Simulation summary

## fcc Ir, substitutional Cu impurity (Cu_Ir), 1/27 substitution
rSCAN results
density of states N(E) averaged over approximately E_F ± 0.4 eV: 0.959 states/eV per atom

## Ge2BiSbTe5 in No. 8, (010) face, 6.1 Å thick film
PET-OMat-S (machine-learned potential) results
specific surface energy: 0.05 J/m2

## Sn3GeSi8 in No. 8, neutral antisite Ge on the Sn sublattice (Ge_Sn) (site 2 of 3), supercell of 36 atoms
PBE results
computed highest occupied to lowest unoccupied eigenvalue gap: 0.000 eV

## ScInAlN3 in Cm
PBEsol results
lattice constant a: 17.78 Å
lattice constant b: 3.373 Å
unit-cell parameter c: 5.280 Å
mass per unit volume: 4.797 g/cm³
average nearest-neighbor distance: 2.000 Å
β angle of the conventional unit cell: 90.19 degrees

## Ru2Pt in No. 71, (010) face, 3.8 Å thick film
PBE results
specific surface energy: 2.70 J/m2

## Se in P3121, Bi substituting for Se, 1 in 27
r2SCAN+D3(BJ) results
remark: doubtful: it includes the strain energy of another functional's geometry
ΔE_sub: 0.06 eV

## TiNb3Li4 in No. 166, substitutional Mn impurity at the Li site (Mn_Li) (site 1 of 2), biaxial ε_∥ = -1% on (111), doping level 1/16
r²SCAN results
ΔE_sub: -1.73 eV

## Pb2HfTiO6 in No. 25
HSE06 results
computed largest spacing between adjacent energy levels near the Fermi level: 3.641 eV
computed highest occupied to lowest unoccupied eigenvalue gap: 3.641 eV

## TiVGeSi3 in C2, (100) surface, 8.3 Å film
PBE results
density of states N(E) averaged over approximately E_F ± 0.2 eV: 0.651 states/eV per atom

## Ta6In5 in P63/mmc, Pb substituting for In (next to 9 Ta), 1 in 20
PBE results
lattice constant a: 9.470 Å
unit-cell parameter c: 5.705 Å
mean distance between the dopant and its 9 nearest neighbours: 3.023 Å
volumetric strain based on volume per atom: 0.175 %

## PbSnO2 in P4mm, sheet, 2 layers
LDA results
remark: doubtful
ionization potential (IP): 3.50 eV

## HfNbCN in No. 160, (11-20) face, 8.0 Å thick film
PET-OMAD-S (machine-learned potential) results
specific surface energy: 3.07 J/m2